Calculated properties

TM gives Bi2O2Te (I4/mmm) (+1.6% biaxial strain in the (001) plane) a cell volume per atom of 20 Å³ per atom.

r2SCAN+SOC predicts that HfGaSb (P4/nmm) has a cell volume per atom of 21 Å³ per atom.